{"compound": "GaN (gallium(III) nitride)", "space_group": "P6₃mc, hexagonal", "system": "interstitial magnesium at an a-type threading edge dislocation (TED), Burgers vector 1/3⟨11-20⟩, line along [0001], glide plane (1-100), core structure: 8 ring, one defect per 10.4 Å of line", "method": "HSE06 on r2SCAN geometries", "remark": "the same calculation in r2SCAN missed its lab check in Si; the clean core has a lower form, which was corrected for; the core shifts or is rebuilt, so it depends on the defects' spacing", "binding energy to the dislocation (positive if they attract, Fermi level 2.84 eV above the valence band) [eV]": 7.31}
{"compound": "thermal TiSi₂ ALD on Si-terminated C49-TiSi₂(021) (a < c < b) using Ti(CH₃)Cl₃/SiH₂I₂ cycles", "system": "doses: 10 Pa for 2 s then 100 Pa for 10 s, with 5 s purges", "method": "a mean-field microkinetic model on optB88-vdW//rev-vdW-DF2 (worse than guessing on published processes)", "remark": "this model missed its lab check; the model has no sink for the precursor's carbon, so any that stays limits growth; some by-products' volatility is assumed; no growth of TiSi2, with solid C favoured; that may be false, as this functional puts deposition too far uphill", "net Si growth per cycle (100 °C) [atoms/nm²]": 0.00, "net Ti growth per cycle (100 °C) [atoms/nm²]": 0.00, "net Si growth per cycle (200 °C) [atoms/nm²]": 0.00, "net Ti growth per cycle (200 °C) [atoms/nm²]": 0.00, "net Si growth per cycle (300 °C) [atoms/nm²]": 0.00, "net Ti growth per cycle (300 °C) [atoms/nm²]": 0.00}
{"compound": "a-InZnO (In:Zn = 2:1)", "system": "In atom (bonded to 6 O; 3.66 Å from the defect) at an O vacancy (charge +2; the missing O was bonded to 2 In and 2 Zn; nearest metals Zn at 2.1 Å, In at 2.4 Å, Zn at 2.5 Å, In at 2.7 Å and In at 3.2 Å)", "method": "r2SCAN", "remark": "such values missed their lab check, which had only other elements; a learned potential made the glass", "quadrupole coupling C_Q of ¹¹⁵In [MHz]": -156, "field-gradient asymmetry η": 0.83}
{"compound": "Ir diffusion in bulk Rh", "method": "PBEsol", "remark": "the same calculation in r2SCAN missed its lab check", "activation energy including any defect formation [eV]": 4.44}
{"compound": "Al8SbAs7", "space_group": "F-43m", "system": "P on As's site, an ordered alloy, on the 24g site with 4 Al neighbours at a mean 2.47 Å, with the pure elements as reservoirs", "method": "r2SCAN with HSE06 band edges", "remark": "not checked against measurements", "formation energy with Fermi level in mid gap [eV]": -0.16, "most stable charge with Fermi level in mid gap [e]": 0.00}
{"compound": "pyridine adsorbed on bare monoclinic ZrO2(001)", "system": "coverage 0.93 per nm², intact", "method": "r2SCAN+rVV10", "remark": "the surface is metastable, as it has a lower form; a bond of the surface opens", "net Bader charge on the adsorbate [e]": 0.08, "vacuum level shift on adsorption [eV]": -1.05}
{"compound": "4H-silicon carbide", "system": "defect pair of Cl substituting for C and a C antisite on the Si site (Cl_C–C_Si), 4H polytype, charge 0, spin 1/2, on the hexagonal site of C and the quasi-cubic site of Si, about Cs symmetry, nucleus: C with 3 C at 1.60 to 1.61 Å, part of the defect, 4.25 Å from the atom with the most spin", "method": "PBEsol on HSE06 geometries", "isotropic ¹³C hyperfine coupling a [MHz]": 4.51, "axial ¹³C hyperfine coupling b (A∥ = a + 2b) [MHz]": 0.13, "net spin on the atom (in its Voronoi cell) [electrons]": 0.001}
{"compound": "amorphous phase of In-Ga-Zn-O with 2:1:2 cation stoichiometry", "system": "In atom (bonded to 6 O at 2.14 to 2.20 Å), pristine, quenched model 5", "method": "r2SCAN with semicore states", "remark": "such values missed their lab check, which had only other elements; a learned potential made the glass", "quadrupole coupling C_Q of ¹¹⁵In [MHz]": 40}
{"compound": "Mo(acac)3 adsorbed on Mo(110) precovered with 8.0 CO per nm²", "system": "1.75 nm² cell, acac: acetylacetonate", "method": "rev-vdW-DF2", "shortest bond from adsorbate Mo to surface Mo [Å]": 2.77, "shortest bond from adsorbate C to surface Mo [Å]": 2.27, "shortest bond from adsorbate H to surface Mo [Å]": 2.12, "shortest bond from adsorbate O to surface Mo [Å]": 2.02, "longest C-C bond length within the adsorbate [Å]": 1.50, "longest Mo-O bond length within the adsorbate [Å]": 2.17}
{"compound": "TaB₂ (tantalum diboride)", "space_group": "P6/mmm, hexagonal", "system": "interstitial vanadium diffusion", "method": "r2SCAN", "Bader charge of V (at the transition state) [e]": 0.55, "magnetic moment of V (at the transition state) [μB]": 0, "relaxation volume (at the transition state) [Å³]": 21.1, "shortest V-B distance (at the transition state) [Å]": 2.00, "shortest V-Ta distance (at the transition state) [Å]": 2.10}
{"compound": "amorphous phase of In-Ga-Zn-O with 10:1:1 cation stoichiometry", "system": "In atom (bonded to 6 O at 2.10 to 2.37 Å), pristine, quenched model 6", "method": "r2SCAN with semicore states", "remark": "such values missed their lab check, which had only other elements; a learned potential made the glass", "quadrupole coupling C_Q of ¹¹⁵In [MHz]": -200}
{"compound": "gaseous CoCp(vtms)", "system": "name: (cyclopentadienyl)(vinyltrimethylsilane)cobalt", "method": "G0W0@ωB97X-D3(BJ)//ωB97X-D3(BJ)", "remark": "not checked against measurements", "binding energy of occupied level 7 (counted from the highest, with levels of like energy grouped) [eV]": 8.8, "binding energy of occupied level 8 (counted from the highest, with levels of like energy grouped) [eV]": 9.3, "binding energy of occupied level 9 (counted from the highest, with levels of like energy grouped) [eV]": 9.7, "binding energy of occupied level 10 (counted from the highest, with levels of like energy grouped) [eV]": 9.8, "binding energy of occupied level 11 (counted from the highest, with levels of like energy grouped) [eV]": 10.2, "binding energy of occupied level 12 (counted from the highest, with levels of like energy grouped) [eV]": 10.3}